| formula | case | method | remark | result |
|---|---|---|---|---|
| In-Ga-Zn oxide (amorphous, 1:1:4 metal atomic ratio) | O atom (bonded to 1 Ga and 2 Zn; 2.69 Å from the defect) at an O vacancy (charge 0; the missing O was bonded to 1 In and 3 Zn; nearest metals Zn at 1.5 Å, Zn at 1.7 Å, Zn at 1.8 Å, In at 2.3 Å and Zn at 3.3 Å) | r²SCAN | such values missed their lab check; a learned potential made the glass | electric quadrupole coupling constant C_Q of the O-17 nucleus 5.01 MHz; EFG asymmetry parameter η 0.67 |
| solid Ru(C5Me5)(C5H7N2) (C5H7N2 has SMILES Cc1cc(C)[n-]n1) | molecular crystal, P212121, Z = 4 (primitive cell) | rev-vdW-DF2 | this method missed its lab check on differences between like compounds; melting and decomposition are ignored; this method overstates metal-organics' vapor pressures, on average over tenfold; a very soft mode may overstate the entropy and pressure; this functional's sublimation energies depend on the pseudopotentials | log10 of the vapor pressure in Pa at 25 °C -3.1; log10 of the vapor pressure in Pa at 75 °C -0.2; log10 of the vapor pressure in Pa at 125 °C 1.9; log10 of the vapor pressure in Pa at 175 °C 3.6; solid–vapour equilibrium temperature at 1 Torr 403 K |